Simulation summary

silicon (Si), S–Se defect pair (SSi–SeSi), spin-polarized, total moment 1 μB at charge state +1 and 0 μB at charge state 0 by DFT-r2SCAN (remark: depends on the cell's size; such energies were too low in their lab check) -> E_em for electron capture at q = +1 (vertical, if radiative) 0.09 eV, Franck-Condon photoionization energy for electron release from charge 0 0.11 eV, vertical PL energy, valence band hole captured by the defect at q = 0 0.66 eV, vertical valence-band-to-defect transition energy, initial charge +1 0.68 eV
aluminum nitride (AlN), Be–Ca defect pair (BeAl–CaAl), lowest-energy configuration for each charge state by DFT-HSE06 (remark: the pair may not be bound; its two charges lie on unlike sites or axes; not checked against measurements) -> ε(−/2−) − E_v 2.05 eV, pressure dependence of the (-1/-2) level above E_V, d(E_T − E_V)/dP 10 meV/GPa, rate of change with pressure of E_C − E_T for the (-1/-2) level 34 meV/GPa
clean InAs(110) surface, surface In atom (bonded to 3 As, and to N of the adsorbate; 0.2 Å below the adsorbate-free surface's top heavy atom) beside the adsorbed product of the step NH3 → NH2* + H* (NH3 dissociates at a bond to H), surface coverage 0.64 nm⁻² by r²SCAN on r²SCAN+rVV10 geometries (remark: the product may have lower forms) -> Bader effective charge of indium in the ground state 1.04 e, In Bader charge (core-hole state, incl. hole charge) 1.20 e
α-arsenic(III) telluride (C2/m), Pb incorporated on the As sublattice (PbAs), at the 4i position with 3 Te nearest neighbours, average bond length 2.67 Å, with elemental reservoirs by rev-vdW-DF2 with HSE06 band edges (remark: not checked against measurements) -> formation energy with the Fermi level at midgap -0.38 eV, favoured charge state with the Fermi energy at the middle of the band gap -1 e
niobium metal (Nb) (Im-3m), S interstitial at the 1/2⟨111⟩ screw dislocation, slip vector 1/2⟨111⟩, line sense along ⟨111⟩, one defect per 8.5 Å of dislocation length by r²SCAN on PBEsol geometries (remark: this method missed its lab check in other metals) -> defect–dislocation interaction energy, with attraction counted as positive 0.48 eV
conversion of adsorbed HCHO to adsorbed HCO plus adsorbed hydrogen on Ru(0001) covered beforehand by 0.6 p-cymene per nm², 1.59 nm² cell, cymene: p-cymene by rev-vdW-DF2 (remark: this method missed its lab check on clean surfaces' barriers; the clean surface's cell may differ in width) -> transition-state destabilization relative to the clean surface, both energies referenced to the gas (positive = less stable) -0.07 eV
β-Si3N4(0001) with 6.0 NH2 and 6.0 NH per nm², band of the Si-N stretch of NH2 bonded to Si (2 modes per cell) at the reacting site after the step N-H* + Si(nPr)(OMe)3 → N-Si(nPr)(OMe)2* + MeOH, 1.5 nm² cell by DFT-PBEsol (remark: such values missed their lab check in r2SCAN+rVV10; the product may have lower forms) -> harmonic vibrational frequency (intensity-weighted average) 833 cm-1
4H-SiC(0001) with a single hydrogen atom chemisorbed on each first-layer Si atom, etch step (*C)3Si• + XeF2(g) → (*C)3SiF + XeF(g) (the dangling bond taking F from XeF2), 0.98 nm² surface cell by HSE06-D3(BJ)//r²SCAN+rVV10 with a CCSD(T) cluster correction (remark: this method missed its lab check on barriers; no saddle was found; on the hexagonally stacked one of this polytype's two terraces; semilocal DFT tends to lower or remove radicals' barriers) -> overall barrier height (greatest energy of any state above any preceding one, desorption steps included) 0.16 eV